Zn2SiSe4 (I-42m), (211) slab by r²SCAN+rVV10 -> surface energy per unit area 0.57 J/m2